Calculated properties

Sr2GaSbP (P21/m)
functional: MACE-MPA-0 (machine-learned potential)
GH: 16.84 GPa
VRH Young's modulus: 42.98 GPa
VRH Poisson's ratio: 0.276
polycrystalline longitudinal elastic wave velocity vl: 3.544 km s⁻¹
transverse sound velocity vt of the polycrystalline aggregate: 1.971 km s⁻¹
θD from the mean sound velocity: 209.2 K

Ni₄Fe₅Mn (Pmmm, #47)
functional: DFT (r2SCAN)
remark: doubtful
GH: 56.46 GPa
VRH Young's modulus: 152.8 GPa
VRH Poisson's ratio: 0.353
polycrystalline longitudinal elastic wave velocity vl: 5.519 km s⁻¹
transverse sound velocity vt of the polycrystalline aggregate: 2.630 km s⁻¹
θD from the mean sound velocity: 389.4 K

RbNaPb2SbAs (Cm)
functional: DFT (PBEsol)
GH: 11.19 GPa
VRH Young's modulus: 28.68 GPa
maximum zone-centre vibrational frequency of the computational cell: 172.7 cm-1
ΔE_mix vs. P3m1 RbNaPb₂As₂ and P3m1 RbNaPb₂Sb₂: 6.532 meV/atom
VRH Poisson's ratio: 0.282
polycrystalline longitudinal elastic wave velocity vl: 2.490 km s⁻¹

Ga₅Co₄Rh (P4/mmm, #123)
functional: PET-OMat-S (machine-learned potential)
GH: 59.44 GPa
VRH Young's modulus: 159.8 GPa
elastic tensor component C11: 207.9 GPa
elastic tensor component C12: 157.4 GPa
elastic tensor component C13: 143.5 GPa
elastic tensor component C33: 229.8 GPa

CaScPt2Ga2 (P-3m1)
functional: PET-OMAD-S (machine-learned potential)
GH: 30.48 GPa
VRH Young's modulus: 81.21 GPa
elastic tensor component C11: 175.5 GPa
elastic tensor component C12: 106.5 GPa
elastic tensor component C13: 48.24 GPa
elastic tensor component C33: 74.82 GPa

RhLaMgSi₂ (I-4m2, #119)
functional: PET-OMat-S (machine-learned potential)
GH: 55.54 GPa
VRH Young's modulus: 141.1 GPa
elastic tensor component C11: 145.4 GPa
elastic tensor component C12: 84.31 GPa
elastic tensor component C13: 71.25 GPa
elastic tensor component C33: 177.6 GPa

Ta2V (P4/mmm)
functional: MACE-MPA-0 (machine-learned potential)
GH: 37.69 GPa
VRH Young's modulus: 106.0 GPa
elastic tensor component C11: 255.0 GPa
elastic tensor component C12: 155.5 GPa
elastic tensor component C13: 149.4 GPa
elastic tensor component C33: 270.9 GPa

SnCu₂S₃ (Imm2, #44)
functional: PET-OMat-S (machine-learned potential)
GH: 26.00 GPa
VRH Young's modulus: 68.83 GPa
VRH Poisson's ratio: 0.324
polycrystalline longitudinal elastic wave velocity vl: 4.643 km s⁻¹
transverse sound velocity vt of the polycrystalline aggregate: 2.370 km s⁻¹
θD from the mean sound velocity: 289.1 K
experiment: SnCu2S3 (phase not stated): longitudinal speed of sound 4.95 km/s (298 K, ultrasonic), Debye temperature 214 K

Cd2SeTe (I-42d)
functional: hybrid DFT (HSE06)
GH: 15.60 GPa
VRH Young's modulus: 41.98 GPa
elastic tensor component C11: 56.92 GPa
elastic tensor component C12: 38.47 GPa
elastic tensor component C13: 39.25 GPa
elastic tensor component C33: 58.96 GPa

CoRh₄ (C2/m, #12)
functional: SevenNet-l3i5 (machine-learned potential)
GH: 99.46 GPa
VRH Young's modulus: 263.0 GPa
VRH Poisson's ratio: 0.322
polycrystalline longitudinal elastic wave velocity vl: 5.736 km s⁻¹
transverse sound velocity vt of the polycrystalline aggregate: 2.940 km s⁻¹
θD from the mean sound velocity: 410.9 K

Bi₅SbS₂Te₇ (Cm, #8)
functional: MACE-MPA-0+D3(BJ) (machine-learned potential)
GH: 17.13 GPa
VRH Young's modulus: 44.65 GPa
VRH Poisson's ratio: 0.303

AgCo (P-3m1, #164)
functional: PET-OMat-S (machine-learned potential)
GH: 35.51 GPa
VRH Young's modulus: 97.21 GPa
elastic tensor component C11: 194.9 GPa
elastic tensor component C12: 115.7 GPa
elastic tensor component C13: 77.23 GPa
elastic tensor component C33: 187.4 GPa

Rb2NaCuF6 (Fm-3m)
functional: DFT (PBEsol)
GH: 24.52 GPa
VRH Young's modulus: 62.32 GPa
elastic tensor component C11: 85.46 GPa
elastic tensor component C12: 25.34 GPa
elastic tensor component C44: 21.39 GPa
largest on-site spin moment: 1.091 μ_B

SnNi₂As (Pmmn, #59)
functional: MACE-MPA-0 (machine-learned potential)
GH: 49.57 GPa
VRH Young's modulus: 130.4 GPa
VRH Poisson's ratio: 0.316
polycrystalline longitudinal elastic wave velocity vl: 4.756 km s⁻¹
transverse sound velocity vt of the polycrystalline aggregate: 2.468 km s⁻¹
θD from the mean sound velocity: 327.3 K

Zn₄MgS₃Te₂ (R3m, #160)
functional: DFT (PBEsol)
GH: 21.36 GPa
VRH Young's modulus: 57.06 GPa
elastic tensor component C11: 92.35 GPa
elastic tensor component C12: 40.65 GPa
elastic tensor component C13: 34.66 GPa

Al5PNAsSb2 (Cm)
functional: SevenNet-0 (machine-learned potential)
GH: 23.92 GPa
VRH Young's modulus: 64.26 GPa
maximum zone-centre vibrational frequency of the computational cell: 557.6 cm-1
VRH Poisson's ratio: 0.343
polycrystalline longitudinal elastic wave velocity vl: 5.118 km s⁻¹
transverse sound velocity vt of the polycrystalline aggregate: 2.500 km s⁻¹